Simulation summary

WO3 glass, reaction W-O + H2O → W-OH + H-O of one molecule with one W-O bond, before the molecule approaches to attack W with 6 O neighbours, at one 2.06 Å bond chosen for a low-lying transition state, the departing O joined to 2 W at 105° to the bond by r²SCAN+rVV10 (remark: a learned potential made the glass; its cells are open ones, with large voids) => Bader charge of the attacked W 3.00 e, Bader charge of the leaving O -1.02 e